Computed values

At the SOGGA level, Co10NiCu [P3m1] (remark: doubtful: it includes the strain energy of another functional's geometry) shows a ΔEf of 0.02 eV/atom.

At the rev-vdW-DF2 level, PtPd3Se8 [C2/m] shows a ΔEf of -0.31 eV/atom.

According to r2SCAN meta-GGA, AgSn₄Se₅ [#87] has a ΔEf of -0.37 eV/atom.

At the PET-OMAD-S (machine-learned potential) level, Au₄C₆Se₅S [#1] shows a ΔEf of 0.22 eV/atom.

At the rev-vdW-DF2 level, PtTa₂S₆ [#12] shows a ΔEf of -1.08 eV/atom.

At the HSE06 hybrid DFT level, VW₈Mo₄ [#166] (remark: doubtful: it includes the strain energy of another functional's geometry) shows a ΔEf of -0.04 eV/atom.

At the GGA-PBEsol level, CsRbLiCdF₆ [#216] shows a ΔEf of -2.35 eV/atom.

At the DFT-LDA level, As₂S₂Se [#14] (remark: doubtful: it includes the strain energy of another functional's geometry) shows a ΔEf of -0.12 eV/atom.

According to BEEF-vdW, V₂MnSi₆ [#21] (remark: doubtful: it includes the strain energy of another functional's geometry) has a ΔEf of -0.42 eV/atom.

According to DFT-LDA, MgIr4 [I4/m] (remark: doubtful: it includes the strain energy of another functional's geometry) has a ΔEf of -0.11 eV/atom.

At the DFT-LDA level, FeCo₃B₄ [#6] (remark: doubtful: it includes the strain energy of another functional's geometry) shows a ΔEf of -0.50 eV/atom.

According to HSE06 hybrid DFT, Pb₂CdS₃ [#71] (remark: doubtful: it includes the strain energy of another functional's geometry) has a ΔEf of -0.55 eV/atom.

At the HSE06 hybrid DFT level, Rb₆Na₂Au₄BiSb₃ [#8] shows a ΔEf of -0.48 eV/atom.

At the GGA-PBEsol level, TiTaMoAl [#99] shows a ΔEf of -0.28 eV/atom.

At the r2SCAN meta-GGA level, Mg₂CdSe₂Te [#36] shows a ΔEf of -1.12 eV/atom.

At the MACE-MPA-0 (machine-learned potential) level, Ag₉Cu [#83] shows a ΔEf of 0.03 eV/atom.

According to DFT-LDA, CsAuSe₃ [#15] (remark: doubtful: it includes the strain energy of another functional's geometry) has a ΔEf of -0.35 eV/atom.

According to HSE06 hybrid DFT, Mg2Pb3S3Se2 [R-3m] has a ΔEf of -0.88 eV/atom.

At the GGA-PBEsol level, Zr₂WCrMo₂ [#12] shows a ΔEf of -0.09 eV/atom.

At the r2SCAN-L level, Ru4Co3NiAl8 [I4/mmm] (remark: doubtful: it includes the strain energy of another functional's geometry) shows a ΔEf of -0.67 eV/atom.

At the r2SCAN meta-GGA level, MgLaNi₂Si₂ [#164] shows a ΔEf of -0.63 eV/atom.

According to HSE06 hybrid DFT, Bi₂SbTe₄ [#74] has a ΔEf of -0.13 eV/atom.

At the r2SCAN+D3(BJ) level, Hf₄ZrTiS₂Se₁₀ [#1] shows a ΔEf of -1.57 eV/atom.

At the HSE06 hybrid DFT level, V6Cr3MoAl2 [I4mm] shows a ΔEf of 0.08 eV/atom.